Simulation summary

HSE gives the V2Pt (001) surface [I4/mmm, #139] (film thickness 11.8 Å) a N(E) within ~0.2 eV of EF of 0.932 states/eV per atom.